We ran HSE06 on r2SCAN geometries on a metal with a share of the trapped electrons at an O vacancy (charge 0) in amorphous form of Ga2O3 (remark: such values missed their lab check; a learned potential made the glass; some sites include a lasting rearrangement of the glass) and found that its mean absolute ⁷¹Ga quadrupolar coupling constant C_Q over 62 sites where that atom is Ga is 22.9 MHz, its ⁷¹Ga nuclear quadrupole coupling constant C_Q (smallest absolute value, 62 sites with Ga in that position) is 5.7 MHz, its ⁷¹Ga QCC magnitude (C_Q), max. of 62 sites where the metal is Ga is 36.4 MHz, its std. dev. (1σ) of abs(C_Q) for ⁷¹Ga over 62 sites where the atom is Ga is 6.7 MHz, its average magnitude of ⁷¹Ga C_Q in GaO_3 environments (41 sites) is 24.6 MHz and its average magnitude of ⁷¹Ga C_Q in GaO_4 environments (19 sites) is 20.7 MHz.
We ran DFT-PBEsol on the band of the antisymmetric Si-C stretch of CH3 bonded to Si (mixed with the Al-O stretch of OH bonded to two Al; rock of CH3 bonded to Si; 2 modes per cell) at the reacting site after the step O-H* + SiMe3(NMe2) → O-SiMe3* + HNMe2 on hydroxylated (0001) surface of α-Al2O3 at a bridging OH coverage of 15.3 nm⁻² (lateral cell size 1.4 nm²) (remark: such values missed their lab check in r2SCAN+rVV10; the product may have lower forms) and found that its intensity-weighted ⟨ν̃_harm⟩ is 645 cm-1.
When the point defect Pt(i) in galena (lead sulphide) is calculated with DD-RSH-CAM (remark: a lower state may be missing; a further charge may be stable; this method missed its lab check), the single stable charge state of the dopant is 0.00 e.
When the metal atom (of those within 4 Å) whose 1s level changes most at an O vacancy (charge +2) in a-InGaZnO4 (low density, 5.24 g/cc) is calculated with LAK ΔSCF on r2SCAN geometries (remark: not checked against measurements; a learned potential made the glass; some sites include a lasting rearrangement of the glass), the 1σ spread of the Ga 2p core-level binding-energy shift over 8 sites where that atom is Ga is 0.71 eV.
We ran HISS on a near-interface Ge dangling bond with two Si and one Ge back-bonds at SiO2 on strain-relaxed Si0.75Ge0.25(001) (1.4 Å into the Si0.75Ge0.25 from interface 1, total charge +1, reaction: Ge-H + H on an anion → bare Ge + H2) (remark: one path at one site in one model; the same calculation in HSE06 missed its lab check) and found that its transition state energy (ETS) with respect to the isolated neutral DB, gaseous H2 and a hole at the Si0.75Ge0.25 valence band edge is 0.25 eV and its final-state energy relative to the isolated neutral dangling bond, gas-phase H2 and a hole at the Si0.75Ge0.25 VBM is -0.12 eV.
We ran HSE06-D3(BJ)//r2SCAN+rVV10 on a neutral P atom on Si's site in clean Si(001)-2×1, strained by +1.5% in its plane (2.44 nm² cell) (remark: its electronic state is in doubt; its k-points omit Γ, so the gap may be too wide; the reference's carrier lies at the surface, so it depends on that one's depth) and found that its calculated slab band gap including surface states, P in the second atomic layer is 0.37 eV, its highest occupied state of the slab with P in the second atomic layer, with respect to vacuum is -5.03 eV, its slab LUMO energy with P in the second atomic layer, vacuum-referenced is -4.66 eV, its calculated gap of the thin slab with its surface states (with P in the third atomic layer (under a dimer row)) is 0.33 eV, its highest occupied level of the slab (with P in the third atomic layer (under a dimer row), relative to vacuum) is -4.98 eV and its lowest unoccupied level of the slab (with P in the third atomic layer (under a dimer row), relative to vacuum) is -4.65 eV.
We ran HSE06 on r2SCAN geometries on a Ga atom (bonded to 4 O; 3.80 Å from the defect) at an O vacancy with one H 4.4 Å away (charge -1; as H on metal; the missing O was bonded to 3 In; the metals nearest to the vacant site are In at 1.5 Å, In at 2.2 Å, Ga at 2.5 Å, In at 2.7 Å and In at 3.5 Å) in amorphous InGaZnO_x (In/Ga/Zn molar ratio 3/1/2) (remark: such values missed their lab check; a learned potential made the glass; it may ionize in a larger cell; metals trap two of the electrons, and in HSE06 such forms are almost never as stable as charge +1; includes a lasting rearrangement of the glass; the sign means little, as η is near 1) and found that its ⁷¹Ga quadrupolar coupling constant C_Q is -18.4 MHz.
When the band of the O-H stretch of weakly hydrogen-bonded OH bonded to Si (the 3rd highest in wavenumber of 3 such; one mode per cell) at the reacting site after the step Hf-O-H* + HfCl4 → Hf-O-HfCl3* + HCl (earlier: HfCl4 binds at O-H and loses Cl as HCl, then H2O replaces the grafted group's Cl with OH, releasing HCl (three times)) on Q³ α-cristobalite SiO2(101) surface (4.9 SiOH nm⁻²) (lateral cell size 1.6 nm²) is calculated with r2SCAN+rVV10 (remark: not checked against measurements; the product may have lower forms), the infrared intensity per cell for polarization perpendicular to the surface is 160 km/mol.
When the point defect Co(Hf) in tetragonal HfSiO4 (hafnium orthosilicate) [I4_1/amd] (charge +1, spin 3, about C1 symmetry, nucleus: O with 1 Si at 1.62 Å, 1 Co at 2.03 Å and 1 Hf at 2.11 Å, 2.03 Å from the atom with the most spin) is calculated with DFT-HSE06 (remark: a lower, rearranged state exists; the ground state is unsure), the ¹⁷O HFC principal value Aii (lowest in magnitude) is -4.63 MHz, the intermediate-magnitude principal value of the ¹⁷O hyperfine tensor is -5.14 MHz, the ¹⁷O principal hyperfine coupling constant (largest in magnitude) is -18.6 MHz and the core-polarization contribution to the ¹⁷O isotropic hyperfine coupling constant is 3.43 MHz.
We ran PBE0-D3(BJ)//ωB97X-D3(BJ) on an intermediate structure of the gas-phase reaction MoOF4 + Si(OSiH3)3 ⟶ MoF4 + Si(O)(OSiH3)3 (doublet, with both the old and the new bonds; second reactant: a molecular model of an E′ centre, which is a threefold Si with an unpaired electron; surface modeled: silica) (remark: not checked against measurements) and found that its ΔH(298 K) relative to separated reactants is -280.3 kJ/mol.
We ran rev-vdW-DF2 on the conversion of adsorbed CHC(O)CCHO and adsorbed oxygen into adsorbed CC(O)CCHO and adsorbed OH on Ir(100) (remark: not checked against measurements) and found that its reaction energy relative to isolated adsorbed species, without coadsorbate interactions is 0.28 eV.
When a shorted capacitor of polar (Pca21) HfO2 (001) between Ti-ended TiN(111) electrodes (8 cation planes thick, rock-salt TiN strained to fit the film, abrupt single-domain model, polarization counted from cubic fluorite, with 1/2 O removed and 1/2 N added for each outermost cation at its top interface, polarized toward the top interface) is calculated with PBEsol with a finer k-mesh on r2SCAN+rVV10 geometries (remark: the same calculation in HSE06 missed its lab check; a band edge is near the Fermi level in r2SCAN+rVV10, so carriers may spill into the film; electrons in the film probably pin an interface's barrier), the Φn (P pointing away from the interface) is 0.87 eV, the electron Schottky barrier height with polarization pointing toward the interface is 0.27 eV, the hole barrier height for polarization directed away from the interface is 3.47 eV and the hole barrier height for polarization directed toward the interface is 4.07 eV.
We ran HSE06-D3(BJ)//r2SCAN+rVV10 on the reaction Br* + H* → HBr(g) (recombinative desorption) at the two atoms of the upper terrace's last dimer (Si-Br and Si-H) on rebonded SB-stepped Si(001)-2×1 surface (otherwise bare) (4.73 nm² slab cell) (remark: not checked against measurements; other bonds change too; the steps were kept buckled, though a level form with spins is lower in some methods) and found that its reaction energy with products at infinite separation is 2.89 eV.
We ran r2SCAN+rVV10 on a bilayer of H-MoSTe (Te-Mo-S from the bottom) on H-MoSTe (S-Mo-Te from the bottom) with its upper layer shifted 5/12 of the cell's long diagonal from AbA AcA stacking (sites lettered from the bottom, anions in capitals, AbA BaB is at 1/3) (remark: not checked against measurements) and found that its relative stacking energy (AbA BaB set to zero) is 14.06 meV per unit cell and its spacing of the atomic planes bounding the van der Waals gap is 3.718 Å.
When a Zn atom (bonded to 4 O at 1.92 to 2.05 Å) in amorphous Ga-Zn mixed oxide with a molar Ga-to-Zn ratio of 1:2 (quenched structure 3, no defects) is calculated with DFT-r2SCAN (remark: such values missed their lab check; a learned potential made the glass), the ⁶⁷Zn NQCC (C_Q) is 24.3 MHz and the η (EFG) is 0.53.
We ran DFT-r2SCAN on an O atom (of a hydroxyl; neighbours Ga at 1.85 Å (which has 4 O), Zn at 1.97 Å (4 O); H at 0.996 Å; 1.0 Å from the defect) at interstitial H (charge -1; as a hydroxyl; nearest metals Ga at 2.3 Å, Zn at 2.5 Å, Ga at 2.5 Å, Ga at 2.8 Å and Zn at 3.0 Å) in amorphous In-Ga-Zn oxide (In:Ga:Zn = 1:1:2) (remark: such values missed their lab check; a learned potential made the glass; metals trap two of the electrons, and in HSE06 such forms are almost never as stable as charge +1; includes a lasting rearrangement of the glass) and found that its ¹⁷O quadrupolar coupling constant C_Q is 5.88 MHz and its η (EFG) is 0.51.